- (-111)-oriented monoclinic HfO2 after surface hydroxylation (2.3 × 10¹⁴ terminal and 2.3 × 10¹⁴ bridging OH groups/cm²), Cl atom (bonded to Ga) of intact adsorbed GaCl3, surface coverage 0.76 nm⁻²: r²SCAN ΔSCF on r²SCAN+rVV10 geometries (remark: its lab check passed, but had no case like this) Cl 2p3/2 core ionization energy (relative to the vacuum level of the surface with no adsorbate, calibrated using one experimental peak) 204.01 eV
- hydroxylated monoclinic ZrO2(001), with 7.5 bridging OH per nm², Cl atom (in AlCl2; bonded to Al) of the adsorbed product of the step O-H* + AlCl3 → O-AlCl2* + HCl, coverage 0.93 per nm²: r²SCAN ΔSCF on r²SCAN+rVV10 geometries (remark: its lab check passed, but had no case like this; the product may have lower forms) Cl 2p3/2 core ionization energy (relative to the vacuum level of the surface with no adsorbate, calibrated using one experimental peak) 203.39 eV